Computed values

interstitial H in non-crystalline In-Si oxide of metal ratio In:Si = 14:1, site mean | DD-PBE0 (remark: a learned potential made the glass; not checked against measurements) | lowest single-hop oxygen-to-oxygen proton migration barrier, charge +1 0.63 eV
oxygen vacancy in amorphous mixed In–Zn oxide, metal ratio In:Zn = 2:1, O site adjacent to 4 × In, average of 4 such sites | DFT-HSE06 (remark: a learned potential made the glass; not checked against measurements) | lowest one-hop vacancy diffusion barrier, q = +2 0.75 eV
interstitial F in amorphous In-Zn oxide (In:Zn = 1:2), mean over sites | DFT-r2SCAN (remark: a learned potential made the glass; not checked against measurements; a lower hop is often missed; one hop doesn't show how mobile it is) | lowest barrier to a single site-to-site hop of F, q = -1 0.97 eV
oxygen vacancy in amorphous mixed Sn–Zn oxide, metal ratio Sn:Zn = 1:2, site mean | HISS (remark: a learned potential made the glass; not checked against measurements) | lowest one-hop vacancy diffusion barrier, q = +2 0.59 eV
an O vacancy holding one H in amorphous In-Nb oxide (In:Nb = 5:1), mean over sites | DD-PBE0 (remark: a learned potential made the glass; not checked against measurements) | min. single-hop energy barrier for hydroxyl formation from H bound to metal, charge state +1 1.30 eV | E$_a$,min of a single metal-to-metal H hop, q = +1 1.48 eV
V_O in a-Al-Sn-Zn-O (Al:Sn:Zn = 1:2:4), site mean | HISS (remark: a learned potential made the glass; not checked against measurements) | lowest one-hop vacancy diffusion barrier, q = +2 0.75 eV
V_O in a-In-Ga-Zn-O (In:Ga:Zn = 2:1:3), site-averaged, N = 4, O-site neighbors: 1 In, 1 Ga, 2 Zn | DFT-HSE06 (remark: a learned potential made the glass; not checked against measurements) | lowest one-hop vacancy diffusion barrier, q = +2 0.66 eV
an O vacancy in amorphous In-Si oxide (In:Si = 5:1), mean over sites | HISS (remark: a learned potential made the glass; not checked against measurements) | lowest one-hop vacancy diffusion barrier, q = +2 0.77 eV
F_O in amorphous In-Ga-Zn-O (In:Ga:Zn = 1:3:6), site mean | HSE06 (relaxed in HSE06) (remark: a learned potential made the glass; not checked against measurements; a lower hop is often missed; one hop doesn't show how mobile it is) | lowest barrier to a single site-to-site hop of F, q = +1 1.38 eV
oxygen vacancy in amorphous mixed In–Y oxide, metal ratio In:Y = 5:1, site mean | DFT-r2SCAN (remark: a learned potential made the glass; not checked against measurements) | lowest one-hop vacancy diffusion barrier, q = +2 0.64 eV
interstitial O in non-crystalline Ga-Zn oxide of metal ratio Ga:Zn = 1:1, site mean | HISS (remark: a learned potential made the glass; not checked against measurements; a lower hop is often missed) | lowest single-hop barrier (charge -2, the spare oxide ion moves on) 0.90 eV
V_O in a-In-Ga-Zn-O (In:Ga:Zn = 4:2:3), site-averaged, N = 4, O-site neighbors: 2 In, 1 Ga, 1 Zn | DFT-HSE06 (remark: a learned potential made the glass; not checked against measurements) | lowest one-hop vacancy diffusion barrier, q = +2 0.47 eV